{"formula": "interstitial H near the interface of amorphous SiO2 on amorphous InGaZnO4 (model 2)", "case": "0.6 Å into the amorphous InGaZnO4 from interface 1, bonded to 1 O at charge +1, bonded to 1 In + 1 Zn at charge -1", "xc": "hybrid DFT (HSE06)", "remark": "one site in one model; shallow levels aren't counted; includes a wider rearrangement of the stack", "charge state stable throughout the band gap of amorphous InGaZnO4 [e]": 1}